DFT results

At the HSE06 ΔSCF on r²SCAN+rVV10 geometries level, a surface S atom (bonded to 3 Zn, and to Mo of the adsorbate; 0.2 Å below the adsorbate-free surface's top heavy atom) beside intact adsorbed MoO2Cl2 on bare zinc-blende ZnS(110) (coverage 0.82 per nm²) (remark: its lab check passed, but had no case like this) shows a core-level S 2p3/2 binding energy (from the vacuum level of the adsorbate-free surface, calibrated to one measured line) of 167.57 eV and a core-level S 2p3/2 binding-energy shift (relative to the substrate's own line) of 0.51 eV.
At the PBEsol ΔSCF on r²SCAN+rVV10 geometries level, an S atom (in F2S; bonded to 2 F, and to 2 N of the surface) of reacted SF6 (split into F2S (on N) and 4 × F (on Si)) on bare β-Si3N4(0001) (coverage 0.67 per nm²) (remark: its lab check passed, but had no case like this; the surface is metastable, as it has a lower form; other products may be lower) shows a core-level S 2p3/2 binding energy (from the vacuum level of the adsorbate-free surface, calibrated to one measured line) of 174.51 eV.